First-principles data

According to r2SCAN+rVV10//rev-vdW-DF2, the surface reaction CHCHC_ads → CHC_ads + CH_ads over Mo(110) (remark: the same calculation in rev-vdW-DF2 missed its lab check) has an activation barrier from the adsorbed reactant of 0.37 eV. According to transition-state theory on optB88-vdW//r2SCAN+rVV10, 3-hexyne adsorbed on methyl-functionalized amorphous SiO2 (model of SiOCH) with 2.8 Si-CH3/nm² and 1.4 OH/nm² (A = 1.45 nm² per cell) (remark: not checked against measurements; one patch of a glass that a learned potential made; the slab may have a lower form) has a Arrhenius activation energy of molecular desorption (250 °C) of 0.83 eV, a log10 of the rate constant of molecular desorption in s⁻¹ (150 °C) of 6.7, a log10 of the rate constant of molecular desorption in s⁻¹ (250 °C) of 8.6, a log10 of the rate constant of molecular desorption in s⁻¹ (350 °C) of 9.9 and a log10 of the rate constant of molecular desorption in s⁻¹ (450 °C) of 10.8. According to transition-state theory on optB88-vdW//r2SCAN+rVV10, tricarbonyl(trimethylenemethane)ruthenium adsorbed on a full inhibitor layer of (dimethylamino)trimethylsilane (bound by SiMe3(NMe2) → SiC5H14N* + ½ H2; 1.8 per nm²) on clean (111) facet of Pt (lateral cell area 1.67 nm², under 10 Pa of gas) (remark: not checked against measurements; it binds more strongly between the inhibitors; rates may be too high at low temperature; with estimated vibrations) has a log10 of the equilibrium fractional coverage by the intact molecule, ignoring reactions (250 °C) of -8.2. At the HSE06 + one-dimensional multiphonon theory level, the point defect Co_i in 4H-CSi (#186) (spin magnetic moments of 2 and 1 μB in charge states +1 and 0, respectively, metastable in charge state 0) (remark: one charge is never the lowest (negative U); a lower electronic state was found; the carrier changes its orbital on the way; one vibration describes it poorly; such values missed their lab check badly, and real capture can be far faster) shows a direct multiphonon capture cross-section at 300 K (hole capture at charge 0) of 8e-24 cm², a direct multiphonon capture cross-section at 150 K (hole capture at charge 0) of 2.7e-24 cm², a direct multiphonon capture cross-section at 450 K (hole capture at charge 0) of 2.6e-23 cm², a direct multiphonon capture coefficient at 300 K (hole capture at charge 0) of 7.3e-17 cm³/s and an activation energy of the capture cross-section near 300 K (hole capture at charge 0) of 0.06 eV.